Within r²SCAN+rVV10, C10H10Cl2CuN2 in P2_1/c, No. 14 is found to have a minimum hydrogen–carbon bond distance d_min of 1.08 Å, a minimum nitrogen–carbon bond distance d_min of 1.34 Å, a minimum nitrogen–copper bond distance d_min of 1.99 Å and a minimum copper–chlorine bond distance d_min of 2.31 Å.